Calculated properties

Intact adsorbed W(CO)6 on pristine (-111) facet of m-HfO2 (coverage = 0.76/nm2) was studied in r2SCAN on r2SCAN+rVV10 geometries, where its ΔE_vac relative to the adsorbate-free surface equals 0.37 eV.
Within r2SCAN on r2SCAN+rVV10 geometries, intact adsorbed SiH(NMe2)3 on clean anatase-TiO2(101) slab (coverage = 0.86/nm2) (remark: at best metastable, as a reacted form is lower) is found to have a ΔE_vac relative to the adsorbate-free surface of -1.26 eV.